DD-PBE0 on HSE06 geometries predicts that F on O's site next to Hf on Zr's site in monoclinic ZrO2 (space group P21/c) (charge 0, spin 1/2, on the O site with 3 Zr at a mean 2.09 Å, about C1 symmetry, nucleus: Zr with 7 O at 2.09 to 2.28 Å, 3.37 Å from the atom with the most spin) (remark: hardly checked against measurements for such a metal; much of the isotropic part may be the PAW potential's error; the isotropic part is numerically unsure by about 3 MHz; the orbital term is left out, and may be large; the isotropic part lacks core polarization) has a ⁹¹Zr isotropic hyperfine coupling constant of 23.7 MHz.